Simulation summary

Calculations on the reaction Cu(Cp)* → Cu(cyclo[CCHCHCHCH])* + H* on Al/Cu-terminated θ-CuAl2(101) with harmonic transition-state theory on RPBE//rev-vdW-DF2 yield a log10 of the rate constant of the forward reaction in s⁻¹ at 200 °C of 0.1, a log10 of the rate constant of the forward reaction in s⁻¹ at 300 °C of 2.3, a log10 of the rate constant of the forward reaction in s⁻¹ at 400 °C of 3.9 and a log10 of the backward rate constant in site⁻¹ s⁻¹ at 300 °C and unit coverages of 5.0.
With harmonic transition-state theory on rev-vdW-DF2, we obtain for the reaction Rh(acac)(cod)* → Rh(cyclo[CH2CH2CHCHCH2CHCHCH])(acac)* + H* on Rh(100) (acac: acetylacetonate, cod: 1,5-cyclooctadiene) (remark: this method missed its lab check on barriers) a log10 of the rate constant of the forward reaction in s⁻¹ at 200 °C of 8.7, a log10 of the rate constant of the forward reaction in s⁻¹ at 300 °C of 9.5, a log10 of the rate constant of the forward reaction in s⁻¹ at 400 °C of 10.0, a log10 of the backward rate constant in site⁻¹ s⁻¹ at 300 °C and unit coverages of 5.9 and a log10 of the fraction of gas-phase collisions with the surface that lead to reaction at 300 °C of 0.0.
Calculations on the reaction Al(N(CH3)2)(Cp)* → Al(Cp)* + N(CH3)2* on Al/Cu-terminated η2-CuAl(001) (axes b < c < a) with harmonic transition-state theory on RPBE//rev-vdW-DF2 (remark: no saddle was found on the path) yield a log10 of the rate constant of the forward reaction in s⁻¹ at 200 °C of 9.1, a log10 of the rate constant of the forward reaction in s⁻¹ at 300 °C of 10.1, a log10 of the rate constant of the forward reaction in s⁻¹ at 400 °C of 10.9 and a log10 of the backward rate constant in site⁻¹ s⁻¹ at 300 °C and unit coverages of 10.5.
With harmonic transition-state theory on RPBE//rev-vdW-DF2, we obtain for the dissociation step *CCHCHCHC → *CHCHC + *CHC on the (100) facet of Ir a log10 of the rate constant of the forward reaction in s⁻¹ at 200 °C of 1.2, a log10 of the rate constant of the forward reaction in s⁻¹ at 300 °C of 3.3, a log10 of the rate constant of the forward reaction in s⁻¹ at 400 °C of 4.8 and a log10 of the backward rate constant in site⁻¹ s⁻¹ at 300 °C and unit coverages of 1.8.